## TlSmTe2 (space group R-3m)
the study of doping limits (r²SCAN+rVV10, against HSE06's band edges) results
n-type dopability limit below the conduction-band minimum (CBM): 0.16 eV
p-type Fermi level limit above E_v: -0.87 eV
doping limit (lesser of n-type and p-type): -0.87 eV

## CdZnTe2 (space group I-42d)
the study of doping limits (r²SCAN, against HSE06's band edges) results
n-type dopability limit below the conduction-band minimum (CBM): -0.07 eV
p-type Fermi level limit above E_v: -0.41 eV

## Ag2Ga2SeS3 (space group C2)
the study of doping limits (r²SCAN, against HSE06's band edges) results
n-type dopability limit below the conduction-band minimum (CBM): 0.525 eV
p-type Fermi level limit above E_v: -0.02 eV

## HfSiO4 (space group I41/amd)
the study of doping limits (r²SCAN, against HSE06's band edges) results
n-type dopability limit below the conduction-band minimum (CBM): 0.98 eV
p-type Fermi level limit above E_v: 0.90 eV

## BiCuOSe (space group P4/nmm)
the study of doping limits (r²SCAN+rVV10, against HSE06's band edges) results
n-type dopability limit below the conduction-band minimum (CBM): 0.53 eV

## Cd4TeS3 (space group R3m)
the study of doping limits (r²SCAN, against HSE06's band edges) results
n-type dopability limit below the conduction-band minimum (CBM): -0.63 eV
p-type Fermi level limit above E_v: -0.69 eV
larger of the doping-limit offsets E_C − E_lim(n) and E_lim(p) − E_V: -0.63 eV

## Ag2CdSnSe2S2 (space group C2)
the study of doping limits (r²SCAN+rVV10, against HSE06's band edges) results
n-type dopability limit below the conduction-band minimum (CBM): 0.061 eV
p-type Fermi level limit above E_v: 0.36 eV

## Sr2P2S6 (space group P21/c)
the study of doping limits (r²SCAN, against HSE06's band edges) results
n-type dopability limit below the conduction-band minimum (CBM): 1.25 eV

## RuGa3 (space group P42/mnm)
the study of doping limits (r²SCAN, against HSE06's band edges) results
n-type dopability limit below the conduction-band minimum (CBM): -0.58 eV
p-type Fermi level limit above E_v: -0.50 eV

## ZnAl2Te4 (space group I-4)
the study of doping limits (r²SCAN+rVV10, against HSE06's band edges) results
n-type dopability limit below the conduction-band minimum (CBM): 0.58 eV
p-type Fermi level limit above E_v: 0.49 eV
doping limit (lesser of n-type and p-type): 0.49 eV

## Ga4GeSb2Te (space group I-42m)
the study of doping limits (r²SCAN+rVV10, against HSE06's band edges) results
n-type dopability limit below the conduction-band minimum (CBM): 0.58 eV
p-type Fermi level limit above E_v: -0.05 eV

## Sr2InTaO6 (space group I4/m)
the study of doping limits (r²SCAN, against HSE06's band edges) results
n-type dopability limit below the conduction-band minimum (CBM): 1.71 eV
p-type Fermi level limit above E_v: 1.84 eV
doping limit (lesser of n-type and p-type): 1.71 eV

## Cu4Mo5O17 (space group P-1)
the study of doping limits (r²SCAN, against HSE06's band edges) results
n-type dopability limit below the conduction-band minimum (CBM): 0.69 eV

## Be2Ge2AsP3 (space group C2)
the study of doping limits (r²SCAN, against HSE06's band edges) results
n-type dopability limit below the conduction-band minimum (CBM): 0.08 eV
p-type Fermi level limit above E_v: -0.23 eV

## TiSn4O10 (space group P-1)
the study of doping limits (r²SCAN, against HSE06's band edges) results
n-type dopability limit below the conduction-band minimum (CBM): -0.74 eV

## Sb2Se2S (space group Pnma)
the study of doping limits (r²SCAN+rVV10, against HSE06's band edges) results
n-type dopability limit below the conduction-band minimum (CBM): 0.33 eV
p-type Fermi level limit above E_v: 0.11 eV
larger of the doping-limit offsets E_C − E_lim(n) and E_lim(p) − E_V: 0.33 eV

## YGaTe3 (space group Cmc21)
the study of doping limits (r²SCAN+rVV10, against HSE06's band edges) results
n-type dopability limit below the conduction-band minimum (CBM): -0.23 eV
p-type Fermi level limit above E_v: -0.10 eV

## Sr4SnO6 (space group R-3c)
the study of doping limits (r²SCAN, against HSE06's band edges) results
n-type dopability limit below the conduction-band minimum (CBM): 1.10 eV
p-type Fermi level limit above E_v: 1.26 eV

## MgZn2Te3 (space group Cc)
the study of doping limits (r²SCAN, against HSE06's band edges) results
n-type dopability limit below the conduction-band minimum (CBM): 0.37 eV
p-type Fermi level limit above E_v: -0.22 eV

## TbP5 (space group P21/m)
the study of doping limits (r²SCAN, against HSE06's band edges) results
n-type dopability limit below the conduction-band minimum (CBM): -1.15 eV

## La2TiO5 (space group Pnma)
the study of doping limits (r²SCAN, against HSE06's band edges) results
n-type dopability limit below the conduction-band minimum (CBM): 0.25 eV
p-type Fermi level limit above E_v: 1.72 eV

## Ho2Sn2O7 (space group Fd-3m)
the study of doping limits (r²SCAN, against HSE06's band edges) results
n-type dopability limit below the conduction-band minimum (CBM): 0.41 eV
p-type Fermi level limit above E_v: 1.07 eV

## In4AsP3 (space group Amm2)
the study of doping limits (r²SCAN, against HSE06's band edges) results
n-type dopability limit below the conduction-band minimum (CBM): -0.98 eV
p-type Fermi level limit above E_v: -0.47 eV
larger of the doping-limit offsets E_C − E_lim(n) and E_lim(p) − E_V: -0.47 eV

## Lu3Ga5O12 (space group Ia-3d)
the study of doping limits (r²SCAN, against HSE06's band edges) results
n-type dopability limit below the conduction-band minimum (CBM): 0.13 eV
p-type Fermi level limit above E_v: 0.94 eV

## Bi2Se2S (space group R-3m)
the study of doping limits (r²SCAN+rVV10, against HSE06's band edges) results
n-type dopability limit below the conduction-band minimum (CBM): -0.37 eV
p-type Fermi level limit above E_v: -0.10 eV

## defect chalcopyrite CdGa2S4 (space group I-4)
the study of doping limits (r²SCAN, against HSE06's band edges) results
n-type dopability limit below the conduction-band minimum (CBM): 0.25 eV
p-type Fermi level limit above E_v: 1.03 eV
larger of the doping-limit offsets E_C − E_lim(n) and E_lim(p) − E_V: 1.03 eV

## scheelite-type BaMoO4 (space group I41/a)
the study of doping limits (r²SCAN, against HSE06's band edges) results
n-type dopability limit below the conduction-band minimum (CBM): 0.13 eV

## AgZn2InTe4 (space group I-42m)
the study of doping limits (r²SCAN, against HSE06's band edges) results
n-type dopability limit below the conduction-band minimum (CBM): 0.391 eV
p-type Fermi level limit above E_v: 0.22 eV

## CuIn3Sb2Te2 (space group Cmm2)
the study of doping limits (r²SCAN+rVV10, against HSE06's band edges) results
n-type dopability limit below the conduction-band minimum (CBM): 0.118 eV

## chalcopyrite BeSnAs2 (space group I-42d)
the study of doping limits (r²SCAN, against HSE06's band edges) results
n-type dopability limit below the conduction-band minimum (CBM): 0.09 eV
p-type Fermi level limit above E_v: -0.37 eV

## TlSbTe2 (space group R-3m)
the study of doping limits (r²SCAN, against HSE06's band edges) results
n-type dopability limit below the conduction-band minimum (CBM): 0.08 eV
p-type Fermi level limit above E_v: -0.41 eV

## LiGe2N3 (space group Cmc21)
the study of doping limits (r²SCAN, against HSE06's band edges) results
n-type dopability limit below the conduction-band minimum (CBM): 0.49 eV
p-type Fermi level limit above E_v: 1.55 eV
larger of the doping-limit offsets E_C − E_lim(n) and E_lim(p) − E_V: 1.55 eV